aqueous reaction [WO3(OH)]⁻ + C2H4O3 → [WO2(C2H2O3)(OH)(H2O)]⁻, ligand, in any protonation state: glycolate
functional: PBE0-D3(BJ)/SMD//B3LYP-D4 with 12 explicit outer waters
remark: not checked against measurements, and ωB97M-V/SMD's mean absolute error on binding constants is 2.5 log units
log K at 25 °C: 5.3

aluminum nitride, silver atom occupying an aluminum lattice site (Ag_Al), charge +1, spin 3/2, about C3v symmetry, nucleus: N with 3 Al at 1.89 Å and 1 Ag at 2.13 Å, 2.13 Å from the atom with the most spin
functional: PBEsol on HSE06 geometries
¹⁴N isotropic hyperfine coupling constant: 4.24 MHz
axial part b of the ¹⁴N hyperfine interaction (A∥ = a_iso + 2b): 5.20 MHz
¹⁴N nuclear quadrupole coupling constant: 3.19 MHz
Voronoi spin population of the atom: 0.399 electrons

gas-phase ligand exchange PtH(CH3)2Cp + SiH4 → PtH2(CH3)Cp + SiH3CH3
functional: ωB97M-V//ωB97X-D3(BJ)
Eckart tunneling correction factor for the highest transition state at 100 °C: 1.1
Eckart tunneling correction factor for the highest transition state at 200 °C: 1.1
Eckart tunneling correction factor for the highest transition state at 300 °C: 1
Eckart tunneling correction factor for the highest transition state at 400 °C: 1

gas-phase dissociative ionization e⁻ + P(OH)(OiPr)2 → P(OiPr)2⁺ + OH + 2 e⁻
functional: PBE0-D3(BJ)//ωB97X-D3(BJ)
remark: not checked against measurements
0 K thermochemical limit for the reaction: 10.41 eV

amorphous oxide of In and Ga in the atomic ratio 1:5, O atom (bonded to 3 Ga; 3.86 Å from the defect) at an O vacancy holding one H (charge +1; as H on metal; the missing O was bonded to 3 Ga; nearest metals Ga at 2.0 Å, Ga at 2.1 Å, Ga at 2.2 Å, In at 3.5 Å and In at 3.7 Å)
functional: r2SCAN
remark: such values missed their lab check; a learned potential made the glass
oxygen-17 quadrupolar coupling C_Q: 6.73 MHz
quadrupolar asymmetry parameter η_Q: 0.17

wurtzite ZnO in P63mc, Si on Zn's site next to Sn on Zn's site, charge +2, Cs symmetry, local vibrational mode: the 5th highest of 6, mostly of atoms other than the defect's Si, in a phonon gap
functional: r2SCAN
fraction of the mode's kinetic energy on an O atom 1.66 Å from the defect's Si (larger fraction of 2 such atoms): 0.34
fractional contribution to the mode's kinetic energy from the smaller contributor of 2 oxygen atoms 1.66 Å from the defect's silicon: 0.29
mode kinetic energy fraction on O at 1.67 Å from the defect's Si: 0.27

amorphous In-Ga oxide (In:Ga = 1:1), In atom (bonded to 5 O; 3.85 Å from the defect) at interstitial H (charge -1; as H on metal; nearest metals In at 1.8 Å, In at 2.2 Å, In at 2.5 Å, Ga at 3.0 Å and Ga at 3.2 Å)
functional: LAK on r²SCAN geometries
remark: such values missed their lab check, which had only other elements; a learned potential made the glass; usually not the lowest form at this charge; the sign means little, as η is near 1
¹¹⁵In quadrupolar coupling constant C_Q: 93 MHz

acidic Si–O hydrolysis (cluster: Si(OSiH3)F2-OSiH3, model for: SiO2, etchant: aq. H3O⁺), microsolvated by 6 extra waters, 1 mol/L etchant, associative route
functional: ωB97M-V/C-PCM//B3LYP-D4
remark: this method missed its lab check; probably too high, as the hydronium must stay beside the bond
ΔG(separated reactants → adduct IM3) at 25 °C: 63.9 kJ/mol
free energy of the Si–O bond-breaking transition state TS4 relative to the isolated reactants at 25 °C: 64.3 kJ/mol
Gibbs energy ΔG of the post-reactive complex relative to the reactants at infinite separation (25 °C): 50.6 kJ/mol

the gas-phase ligand exchange RhCl3 + SiH2I2 → RhCl2I + SiH2ClI
functional: ωB97X-D3(BJ)
remark: a ground state's spin is unsure
ΔS_rxn at 298 K and 1 bar: 17.8 J/(mol K)
vibrational zero-point term in Δ_rH: 0.4 kJ/mol

reaction Ti(HN(CH3)2)(N(CH3)2)2CpN* → Ti(N(CH3)2)2CpN* + HN(CH3)2* on N/Ti-terminated TiN(100)
functional: rev-vdW-DF2
remark: this method puts whole depositions too far uphill
ΔE_rxn (species adsorbed separately): -1.25 eV

purple plague in Fm-3m, no. 225, silicon atom occupying a gold lattice site (Si_Au)
functional: RPBE on r²SCAN geometries
remark: not checked against measurements
defect formation energy of dissolved Si, chemical potentials fixed by bulk Si and bulk Au: 1.51 eV

clean Ge(001)-2×1, band of the bend of SiH bonded to two Cl and Ge (the higher in wavenumber of 2 such; one mode per cell) at the reacting site after the step SiH2Cl2(g) → SiHCl2* + H* (at the two atoms of one dimer (bare Ge and bare Ge)), 2.6 nm² cell
functional: rev-vdW-DF2
remark: not checked against measurements; the product may have lower forms
surface-normal component of the infrared intensity per cell: 0.0 km/mol